With PBEsol on HSE06 geometries, we obtain for a nearest-neighbor Ca<sub>Al</sub>–Ge<sub>Al</sub> pair in corundum (aluminum(III) oxide) (charge +1, spin 1/2, about C1 symmetry, nucleus: Al with 6 O at 1.80 to 2.01 Å, 1.99 Å from the atom with the most spin) (remark: the sign means little, as η is near 1) a quadrupole coupling constant C<sub>Q</sub>(²⁷Al) of -3.87 MHz.